First-principles data

ZrNbTi<sub>2</sub>Ge<sub>2</sub> in I4mm was studied in r²SCAN, where its electronic density of states near the Fermi level (within about 0.4 eV) equals 0.731 states/eV per atom, its maximum zone-centre phonon frequency ω<sub>max</sub> of the modelled cell equals 351.1 cm⁻¹ and its enthalpy of mixing ΔH<sub>mix</sub> from the I4/mmm end members NbTiGe and ZrTiGe equals -4.762 meV atom⁻¹.

Within BEEF-vdW, ordered Ba<sub>0.5</sub>Sr<sub>0.5</sub>Au<sub>2</sub>AgZn<sub>2</sub> in C2/m (under an applied pressure of 1.5 GPa) is found to have an electronic density of states near the Fermi level (within about 0.4 eV) of 0.368 states/eV per atom.

Within optB88-vdW, HfTaSe<sub>4</sub> in C2/m is found to have an electronic density of states near the Fermi level (within about 0.4 eV) of 0.366 states/eV per atom.

Within r²SCAN, HfIn<sub>3</sub>N<sub>4</sub> in Pm-3m is found to have an electronic density of states near the Fermi level (within about 0.4 eV) of 0.255 states/eV per atom, an isotropic shear modulus μ (Hill approximation) of 71.10 GPa, a polycrystalline Young's modulus (Hill) of 189.4 GPa, a maximum zone-centre phonon frequency ω<sub>max</sub> of the modelled cell of 483.9 cm⁻¹, an enthalpy of mixing ΔH<sub>mix</sub> from the Fm-3m end members HfN and InN of 155.8 meV atom⁻¹ and a Poisson's ratio (Voigt–Reuss–Hill average) of 0.332.